According to r2SCAN, interstitial He (Heᵢ) in TaHf₂AlN₄ (P6₃mc) has a He binding energy (one added atom) of -2.36 eV, a ΔV_rel(He_i) of 2.9 Å³ and a total magnetic moment of the cell with one extra He atom relative to the pristine cell of 0.00 μB.

At the r2SCAN level, interstitial He in Hf5Ti2N8 (Cmmm) shows a He binding energy (one added atom) of -0.79 eV, a ΔV_rel(He_i) of 1.8 Å³ and a total magnetic moment of the cell with one extra He atom relative to the pristine cell of 0.00 μB.

According to r2SCAN, interstitial He (Heᵢ) in Pd₃Ca₂O₈ (R3̄m) (remark: in a cell of 13 atoms) has a He binding energy (one added atom) of -0.48 eV and a ΔV_rel(He_i) of 2.8 Å³.

According to r2SCAN, interstitial He (Heᵢ) in Zr₅Ba₂N₈ (Cm) (remark: in a cell of 30 atoms) has a He binding energy (one added atom) of -0.22 eV and a ΔV_rel(He_i) of 1.7 Å³.